DFT results

crystal  symmetry  method  volume at 300 K with vibrations by r2SCAN [Å³ per atom]
orthorhombic Th$_{2}$Os$_{3}$Al$_{9}$  Cmcm  r2SCAN, at 300 K with vibrations  17.51